DFT results

When gaseous GeH3(CF3) (name: (trifluoromethyl)germane) is calculated with r2SCAN-D4//ωB97X-D3(BJ) (remark: not checked against measurements; the ion is at best metastable), the adiabatic electron affinity is -0.19 eV and the anion vertical detachment energy is 1.60 eV.
We ran r2SCAN + Boltzmann transport with electron-phonon scattering on Ca₂N (R3̄m) (remark: this method missed its lab check; without dispersion, so weakly bound layers or chains may lie too far apart) and found that its phonon-limited resistivity at 295 K (along a) is 6.58 μΩ cm, its phonon-limited resistivity at 295 K (along c) is 140 μΩ cm, its phonon-limited resistivity at 295 K (from the conductivity's mean over directions) is 9.64 μΩ cm and its electron mean free path at 295 K, as ρλ over the phonon-limited resistivity is 30.6 nm.
We ran transition-state theory on r2SCAN+rVV10 on the reaction [C2H3O2]* + Ru(EtCp)2 → EtCp* + [C2H3O2]Ru(EtCp)* (Ru(EtCp)2 = bis(ethylcyclopentadienyl)ruthenium) at a full inhibitor layer of acetic acid (bound by AcOH + OH* → C2H3O2* + H2O; 5.6 per nm²), less one molecule per cell, on Cu₂O(100) with 5.6×10¹⁴ cm⁻² bridging OH (copper native oxide model) (1.43 nm² supercell, gas pressure 10 Pa) (remark: not checked against measurements; from a constrained structure, not a true saddle; the constraint may raise the top; with estimated vibrations) and found that its log10 of the prefactor of the reaction from the adsorbed state in s⁻¹ (250 °C) is 12.8 and its log10 of the rate constant of the reaction from the adsorbed state in s⁻¹ (250 °C) is -18.4.
When the reaction SiH2(NEt2)2 → SiH(NEt2)2* + H* (SiH2(NEt2)2 = bis(diethylamino)silane) at a full inhibitor layer of (dimethylamino)trimethylsilane (bound by SiMe3(NMe2) → SiC5H14N* + ½ H2; 2.0 per nm²) on bare Mo(110) surface (1.54 nm² supercell, gas pressure 10 Pa) is calculated with transition-state theory on r2SCAN+rVV10 (remark: not checked against measurements; from a constrained structure, not a true saddle; the inhibitors move aside, over an unknown barrier; the top may be a constrained point on the way into the layer; with estimated vibrations), the log10 of the net rate per site in s⁻¹, ignoring competing reactions (150 °C) is -4.1, the log10 of the net rate per site in s⁻¹, ignoring competing reactions (250 °C) is -3.9 and the log10 of the net rate per site in s⁻¹, ignoring competing reactions (350 °C) is -3.7.